crystal	symmetry	case	theory	remark	result
RuAl	Pm-3m	randomly placed Al atoms on Ru sites, 2.8 per 100 lattice sites, or 6% of the Ru sites	r2SCAN on PBEsol geometries	-	DOS at EF 0.67 states/(eV atom)
SiCl₂SiCl₃* → SiCl₃* + SiCl₂* step on the ScSi(010) slab with Sc and Si in its terminating layer (bulk axis order c < a < b)	-	-	harmonic transition-state theory on r2SCAN+rVV10//rev-vdW-DF2	the same calculation in rev-vdW-DF2 missed its lab check on barriers; the program warned about an electronic state; only an estimate, as no saddle converged; further bonds break past the saddle	base-10 logarithm of the per-site reverse rate constant in s⁻¹ at 300 °C and unit coverages 0.4